Crystal, Case, Method, Remark, Result
Ru(0001) (clean), "band of the skeletal bend at N bonded to two C, Hf and Ru (mixed with the rock of CH3 bonded to N; the higher in wavenumber of 2 such; 2 modes per cell) at the reacting site after the step Hf(NMe2)4 → Hf(NMe2)3* + NMe2*, 1.0 nm² cell", rev-vdW-DF2, not checked against measurements; the product may have lower forms, "infrared intensity (per cell, field normal to the surface) 1.2 km/mol"
(101) surface of α-cristobalite SiO2 with 4.9 Q³ silanols/nm², "band of the O-H stretch of hydrogen-bonded OH bonded to Si (the lower in wavenumber of 2 such; one mode per cell) at the reacting site after the step O-H* + SiPh(OMe)3 → O-SiPh(OMe)2* + MeOH, 1.6 nm² cell", r2SCAN+rVV10, the product may have lower forms, mean length of the stretching bonds 0.982 Å; Cartesian force constant between the bond's two atoms (along the bond) 39.6 eV/Å²; hydrogen-bond length from H to O 1.71 Å
a-InGaZnO4 model prepared by cooling at 3 K/ps, "Zn atom (bonded to 4 O; 2.79 Å from the defect) at interstitial H (charge +1; as a hydroxyl; nearest metals Zn at 2.4 Å, Zn at 2.5 Å, In at 2.7 Å, Ga at 2.7 Å and Zn at 2.8 Å)", r²SCAN, "not checked against measurements; a learned potential made the glass; includes a lasting rearrangement of the glass; without the cell's charged background, about 0.2 eV higher per unit of positive charge; with the core hole its sign may differ", initial-state Zn 1s binding-energy shift (relative to its element's mean in the defect-free film) -0.11 eV; initial-state Zn 1s binding-energy shift (relative to the same atom without the defect) 0.00 eV
an O vacancy near the interface of amorphous Al2O3 on β-Ga2O3(-201), "6.0 Å into the β-Ga2O3 from interface 1, total charge 0, reaction: the O vacancy + H2 → 2 H on its cations", HISS, one path at one site in one model; the H2 is bound to the site; not checked against measurements, reverse barrier 2.13 eV
Cu2O(100) slab with 5.6 bridge-bonded OH per nm² (native Cu oxide model), "reaction O-H* + MoCl5 → O-MoCl4* + HCl, 1.43 nm² cell, gas at 10 Pa", transition-state theory on rev-vdW-DF2//r2SCAN+rVV10, this method missed its lab check on sticking probabilities; a lower path may exist, log10 of the reverse rate constant in s⁻¹ (250 °C) 8.0; log10 of the reaction probability per collision (250 °C) 0.0
Cl-covered Ge(001)-2×1, "reaction SiH4(g) + Cl* → H* + SiH3Cl(g) (exchange with a surface group; the two bonds swap partners) at a surface Ge atom, 2.56 nm² cell", RPBE//r2SCAN+rVV10, not checked against measurements, "activation barrier (from the adsorbed state) 1.56 eV; transition-state energy (relative to the separated reactants) 1.88 eV; reverse barrier (from the adsorbed products) 1.43 eV; overall barrier (largest rise from any state to a later one, desorption included) 1.88 eV"
5-atom copper nucleus on the clean NiAl(110) surface, unreacted with the surface, RPBE, the same calculation in r2SCAN+rVV10 missed its lab check, energy of the heaped or upright form less the flat-lying form 0.43 eV
Σ25(534)[11-2] symmetric tilt boundary in an fcc Cu bicrystal, -, r²SCAN, not checked against measurements, work of separation 2.63 J/m²